| Compound | Symmetry | System | Method | Result |
|---|---|---|---|---|
| MgCd3Sn2O8 | Pm, monoclinic | neutral O self-interstitial (O_i), 56-atom simulation cell | HLE16 | calculated max. energy gap near EF 1.969 eV; calculated energy separation between the highest filled and lowest empty states 1.969 eV |
| Hf2TiGeO8 | P2/m | neutral O vacancy (next to 2 Ge and 1 Hf), 24-atom cell | DD-RSH-CAM | calculated max. energy gap near EF 2.205 eV; calculated energy separation between the highest filled and lowest empty states 2.141 eV |
| ordered Sn0.75Ge0.25O2 | Pmmm, orthorhombic | neutral missing O atom (v_O) (site 4 of 4), 24-atom simulation cell | HSE06 hybrid DFT | calculated max. energy gap near EF 1.453 eV; calculated energy separation between the highest filled and lowest empty states 1.453 eV |
| ordered Ta1.5Nb0.5O5 | P1, triclinic | neutral missing Ta atom (v_Ta) (site 1 of 3), 28-atom simulation cell | HSE06 hybrid DFT | calculated max. energy gap near EF 3.539 eV; calculated energy separation between the highest filled and lowest empty states 3.539 eV; net spin magnetization integrated over the cell 1 μB; largest atomic spin magnetic moment 0.441 μB |